First-principles data

Q: What does transition-state theory on HSE06-D3(BJ)//r²SCAN+rVV10 give for the reaction O-H* + Mo(NtBu)2(NMe2)2 → O-Mo(NtBu)2(NMe2)* + HNMe2 (Mo(NtBu)2(NMe2)2 = bis(tert-butylimido)bis(dimethylamido)molybdenum) at a full inhibitor layer of trimethoxy(propyl)silane (bound by Si(nPr)(OMe)3 + H* → SiC5H13O2* + CH4O; 2.8 per nm²) on amorphous SiO2 with 4.1 OH/nm² (surface cell area 1.45 nm², p = 10 Pa) (remark: not checked against measurements; from a constrained structure, not a true saddle; one patch of a glass that a learned potential made; the slab has a lower form; with estimated vibrations)?
A: The common logarithm of the forward reaction rate coefficient (per second, from the adsorbed state) at 250 °C is -44.5.

Q: What does RPBE//rev-vdW-DF2 give for *CH3CH(CH)NC(CH3)NCH(CH2)CH3 → *CH3CH(CH)NC(CH3)NCH(CH)CH3 + *H over Co(0001)?
A: The activation barrier relative to the adsorbed reactant is 0.48 eV.